Calculated properties

## MgCd2ZnTe4 (P-4m2)
r2SCAN meta-GGA results
volume: 33 A^3/atom

## BiAlHf2Ti4O16 (P2/c)
r2SCAN+rVV10 results
bulk modulus B: 199 GPa

## FeTaO4 (#13)
r2SCAN+U results
formation energy per atom: -2.6 eV/atom

## WMo (Cmmm)
r2SCAN meta-GGA results
bulk modulus B: 297 GPa

## Be3TeSe2 (11-20) surface (#156)
r2SCAN+rVV10 results
surface energy σ: 0.6 J/m2

## Ca7Cu8MgN8 (I-4m2)
the study of doping limits (r2SCAN, against HSE06's band edges) results
p-type Fermi level limit above Ev: -0.39 eV
n-type dopability limit below the conduction-band minimum (CBM): -0.31 eV

## LiRhTe2 (#166)
r2SCAN meta-GGA results
bulk modulus B: 46 GPa

## MnRh2Ir2Ga3 (110) surface (#216), slab: large
RPBE results
DFT-RPBE adsorption energy E_ads of O: 0.34 eV

## HgCd5Te2Se4 (C2)
r2SCAN+rVV10 results
volume: 30 A^3/atom

## SiC (#36)
r2SCAN meta-GGA results
mass density: 3.03 g/cc
energy relative to competing phases: 140 meV per atom
E_coh: 6.30 eV/atom
experiment: SiC (4H, P63mc): density 3.16 g/cm³; SiC (phase not stated): cohesive energy 6.34 eV per atom

## Sr4CdSn11O16 (1-10) surface (#1)
r2SCAN meta-GGA results
surface energy σ: 0.4 J/m2

## Be3BPON4 (#4)
r2SCAN+rVV10 results
mass density: 3.26 g/cc
energy relative to competing phases: 56 meV per atom
E_coh: 5.92 eV/atom

## Sc3HfSiO4(AsO4)3 (112) surface (#115)
r2SCAN meta-GGA results
surface energy σ: 1.9 J/m2

## LiIn3Al2As4Te2 (#115)
r2SCAN+rVV10 results
volume: 28 A^3/atom

## BaAu2O4 (#88)
DD-r2SCANH with spin-orbit coupling results
calculated Eg: 3.3 eV

## Co2GeAs3 (#6)
r2SCAN meta-GGA results
volume: 15 A^3/atom

## Ba6CaNi2W3O18 (#164)
r2SCAN meta-GGA results
volume: 14 A^3/atom

## CaSnF6 (R-3)
r2SCAN+rVV10 results
formation energy per atom: -3.4 eV/atom

## Cs2GaTaSe5 (#5)
r2SCAN+rVV10 results
mass density: 5.32 g/cc
energy relative to competing phases: 19 meV per atom
E_coh: 4.10 eV/atom

## CuNbO4 (P2/c)
r2SCAN meta-GGA results
modulus of rigidity: 78 GPa
Young's modulus E: 206 GPa

## ZnBeSe2 (Pmc21), (110) surface
r2SCAN meta-GGA results
surface energy σ: 0.4 J/m2

## NaBe2BO4 (#121)
r2SCAN meta-GGA results
modulus of rigidity: 104 GPa
Young's modulus E: 263 GPa

## L12 ScIr3
r2SCAN meta-GGA results
current spin polarisation (positive for majority spin): 0.00 %
ωp,min over all directions: 6.22 eV
ħω_p (largest principal component): 6.22 eV
ρλ product: 6.4 10⁻¹⁶ Ω m²
ρλ along the best axis: 6.4 10⁻¹⁶ Ω m²
resistivity–mean free path product along the least favorable axis: 6.4 10⁻¹⁶ Ω m²

## Ag2GeS3 (#9)
r2SCAN+rVV10 results
bulk modulus B: 43 GPa